DFT results

compound	space group	system	functional	cell volume per atom [Å3/atom]
Pt3Te2	#63	-	r2SCAN meta-GGA	20.3
ordered HgGeAs0.5P1.5	#5	-	r2SCAN meta-GGA	23.1
Ti2Cu	I4/mmm	-	r2SCAN+rVV10	15.1
Ti16H	#164	ISPIN = 1	r2SCAN meta-GGA	16.4
Ti4WC4N	R-3m	-	r2SCAN meta-GGA	10.0
Zn6Ba5	#65	-	revTPSS	32.2
quadruple perovskite SmCu3Mn4O12	Im-3	-	r2SCAN meta-GGA	9.6
YPt2Ge	Pnma	-	r2SCAN+rVV10	18.0